Computed values

Compound; Symmetry; System; Method; Result
Cu2InNi2Y; P-4m2; superlattice with 2/2 periodicity; r²SCAN; mean density of states in a window of roughly ±0.4 eV centred on EF 0.632 states/eV per atom
WB2; R-3m; -; r²SCAN; mean density of states in a window of roughly ±0.4 eV centred on EF 0.157 states/eV per atom
MnMo2TiV4; Pmmm; superlattice with 1/1 periodicity; mBEEF; mean density of states in a window of roughly ±0.4 eV centred on EF 1.093 states/eV per atom
AlRe2V2W; Pm; superlattice with 2/2 periodicity; r²SCAN; mean density of states in a window of roughly ±0.4 eV centred on EF 0.547 states/eV per atom
CaLaSeTe; P4mm; superlattice with 4/4 periodicity; HSE12; mean density of states in a window of roughly ±0.4 eV centred on EF 0.297 states/eV per atom
Co8Lu2NbV; P-4m2; superlattice with 1/1 periodicity; PBEsol; "mean density of states in a window of roughly ±0.4 eV centred on EF 1.415 states/eV per atom; degree of spin polarisation around EF -20.55 %"
SSeTa; R-3m; superlattice with 2/2 periodicity; r2SCAN+D3(BJ); mean density of states in a window of roughly ±0.4 eV centred on EF 0.477 states/eV per atom
AlGaPd2; P4/mmm; superlattice with 1/1 periodicity; HSE06; "mean density of states in a window of roughly ±0.4 eV centred on EF 0.270 states/eV per atom; Voigt–Reuss–Hill shear modulus 44.09 GPa; VRH Young's modulus 121.0 GPa; Poisson's ratio νH in the Hill approximation 0.373; polycrystalline longitudinal elastic wave velocity vl 4.933 km s⁻¹; aggregate shear-wave velocity VS 2.221 km s⁻¹"
Nb2Ti; Cmcm; -; HISS; mean density of states in a window of roughly ±0.4 eV centred on EF 1.016 states/eV per atom
Sc2GeTe; R-3m; -; SCAN; mean density of states in a window of roughly ±0.4 eV centred on EF 0.178 states/eV per atom
CoNb2; I4/mcm; -; PBEsol; mean density of states in a window of roughly ±0.4 eV centred on EF 1.001 states/eV per atom
zeta-C3Ta4; R-3m; -; TASK; mean density of states in a window of roughly ±0.4 eV centred on EF 0.226 states/eV per atom